Simulation summary

compound & system & theory & remark & result \\
\hline
amorphous SiO$_2$ with 4.1×10¹⁴ OH/cm² & reaction O-H* + (O)2AlMe* → (O)3Al* + CH4 (later ligand exchange; following O-H* + AlMe3 → O-AlMe2* + CH4 and then O-H* + O-AlMe2* → (O)2AlMe* + CH4; the grafted Al is bonded to two O and one OH of the surface), 1.45 nm² surface cell & ωB97M-V//r2SCAN+rVV10 & r2SCAN+rVV10 missed its lab check on barriers; one patch of a glass that a learned potential made & reaction barrier 1.16 eV \\
clean Si(001)-2×1, calculated in a cell of four dimers & reaction AsH3(g) → AsH2* + H* (dissociative adsorption) at the two atoms of one dimer (bare Si and bare Si), 1.18 nm² surface cell & RPBE//r2SCAN+rVV10 & r2SCAN+rVV10 missed its lab check on barriers & transition-state energy relative to the adsorbed state 0.53 eV; energy of the transition state above the separated reactants 0.11 eV; reverse barrier 1.99 eV \\